First-principles data

## Y3Rh2Ag (P4/mmm, no. 123), +1.5% (001) biaxial strain
SOGGA results
remark: doubtful
electronic density of states near the Fermi level (within about 0.2 eV): 0.720 states/eV per atom
E_strained − E_unstrained: 3.054 meV atom⁻¹